Computed values

compound, system, method, remark, "formation energy, charge state 0 [eV]"
C on Si's site near the interface of nitrided SiO2 on 4H-SiC(11-20), "6.8 Å into the 4H-SiC from interface 2, at a site bonded to 4 C, Fermi level at the VBM of 4H-SiC, against graphite and Si", HISS, one site in one model; not checked against measurements, 4.08